HfMnGe in P-62m, hexagonal, +0.75% uniaxial strain along [0001] by PBEsol → mean strain normal to the load axis -0.297 %
Hf$_2$Zr$_4$CB$_5$ in P3m1, trigonal, -3% uniaxial strain along [0001] by PBEsol → mean strain normal to the load axis 1.040 %
K4ZnAsP in R3m, -1.5% uniaxial strain along [11-20] by r²SCAN → mean strain normal to the load axis 0.327 %
Ga$_2$AlN$_2$As in P3m1, trigonal, +2.4% uniaxial strain along [11-20] by PBEsol → mean strain normal to the load axis -0.557 %
ScAl$_3$O$_6$ in R3, rhombohedral, +1.2% uniaxial strain along [0001] by PBEsol → mean strain normal to the load axis -0.233 %
YAgGe in P-62m, -1% uniaxial strain along [11-20] by r²SCAN → mean strain normal to the load axis 0.257 %
Sr$_3$Nb$_2$TiO$_9$ in P-3m1, trigonal, +1.5% uniaxial strain along [0001] by PBEsol → mean strain normal to the load axis -0.469 %
Bi$_2$RuFeO$_6$ in R3, rhombohedral, -0.8% uniaxial strain along [0001] by PBE → mean strain normal to the load axis 0.184 %
Cu$_2$InAlSe$_4$ in P-3m1, trigonal, +1.5% uniaxial strain along [11-20] by PBE → mean strain normal to the load axis -0.373 %
AuCu5Sn6 in P-3m1, -1.5% uniaxial strain along [0001] by r²SCAN → mean strain normal to the load axis 0.365 %
wurtzite AlN in P63mc, +2% uniaxial strain along [0001] by PBE → mean strain normal to the load axis -0.355 %
Cd3Zn2O5 in R-3m, +2% uniaxial strain along [0001] by PBE → mean strain normal to the load axis -0.630 %
CsSbP2O8 in P-3, +1.6% uniaxial strain along [0001] by PBEsol → mean strain normal to the load axis -0.273 %
TaNbN$_2$ in P-6m2, hexagonal, +1.2% uniaxial strain along [1-100] by PBE → mean strain normal to the load axis -0.250 %
LiInO2 in R-3m, +1.5% uniaxial strain along [0001] by PBEsol → mean strain normal to the load axis -0.183 %
PdNi$_2$ in Immm, orthorhombic, -0.75% uniaxial strain along [001] by PBE (remark: doubtful) → mean strain normal to the load axis 0.281 %
TiCoNiSi$_6$ in P3m1, trigonal, +2% uniaxial strain along [1-100] by PBEsol → mean strain normal to the load axis -0.661 %
BaPbTeSe in R3m, rhombohedral, +1% uniaxial strain along [0001] by PBE → mean strain normal to the load axis -0.346 %
MgCd$_2$SeTe$_2$ in P3m1, trigonal, -0.8% uniaxial strain along [1-100] by PBEsol → mean strain normal to the load axis 0.285 %
HfTi$_3$N$_4$ in R-3m, rhombohedral, +2% uniaxial strain along [0001] by r²SCAN → mean strain normal to the load axis -0.517 %
In$_2$Ga$_2$Al$_3$P$_7$ in I-4m2, tetragonal, -1% uniaxial strain along [001] by PBEsol → mean strain normal to the load axis 0.345 %
W$_7$Mo in P-4m2, tetragonal, -0.8% uniaxial strain along [001] by PBE → mean strain normal to the load axis 0.163 %
HfTe$_2$ in P-3m1, trigonal, -4.5% uniaxial strain along [1-100] by PBE+D3(BJ) → mean strain normal to the load axis 0.963 %
Sn$_3$SiGe$_4$ in P3m1, trigonal, +2% uniaxial strain along [0001] by PBE → mean strain normal to the load axis -0.394 %
La$_2$PbSnO$_6$ in R-3, rhombohedral, +1.2% uniaxial strain along [11-20] by PBE → mean strain normal to the load axis -0.389 %
CdZn$_3$S$_2$Se$_2$ in P3m1, trigonal, +2.4% uniaxial strain along [1-100] by PBE → mean strain normal to the load axis -0.677 %
TiMoSe$_4$ in P-6m2, hexagonal, +2% uniaxial strain along [0001] by PBE+D3(BJ) → mean strain normal to the load axis -0.128 %
Ti$_9$Nb in P-6m2, hexagonal, -1.5% uniaxial strain along [0001] by r²SCAN → mean strain normal to the load axis 0.431 %
In$_3$Ga$_2$AlN$_6$ in P3m1, trigonal, -3% uniaxial strain along [11-20] by PBEsol → mean strain normal to the load axis 0.815 %
PbSn$_4$S$_5$ in I4/mmm, tetragonal, +2% uniaxial strain along [110] by PBEsol → mean strain normal to the load axis -0.175 %
YSc$_2$InN$_4$ in I-4m2, tetragonal, -1.6% uniaxial strain along [110] by PBEsol → mean strain normal to the load axis 0.359 %
Al2PAs in P3m1, +0.5% uniaxial strain along [11-20] by LDA → mean strain normal to the load axis -0.133 %